First-principles data

Q: What does TASK give for hydrogen interstitial near the heterointerface of an amorphous Al2O3 film on amorphous InGaZnO4 (amorphous InGaZnO4 layer, 0.8 Å away from interface 1, bonded to 1 oxygen when the charge is +1, and to 1 gallium and 1 zinc when it is -1) (remark: one site in one model; one charge is only metastable; the same calculation in HSE06 missed its lab check)?
A: The trap energy ET − EV for the +1/-1 transition, with respect to the a-InGaZnO4 valence band is 3.30 eV.

Q: What does HSE06 give for near-interfacial V_O defect with one N atom added, a-SiO2 on a-InGaZnO4 (0.8 Å deep in a-InGaZnO4, measured from interface 1) (remark: one site in one model; the glass itself may hold the carrier; includes a wider rearrangement of the stack; this method missed its lab check)?
A: The trap energy ET − EV for the +3/0 transition, with respect to the a-InGaZnO4 valence band is 2.08 eV.